According to rev-vdW-DF2, N(CH₃)₂ on the Al-terminated (100) surface of RuAl has a smallest bond length between N of the adsorbate and Al of the surface of 2.10 angstrom, a longest C–H bond in the adsorbed species of 1.11 angstrom and an intramolecular C–N bond length of the adsorbed species of 1.47 angstrom. At the rev-vdW-DF2 level, aniline adsorbed on bare NiAl(110) (molecularly adsorbed at 1.08 per nm²) shows a shortest N_ads–Al_surf bond distance of 2.19 angstrom.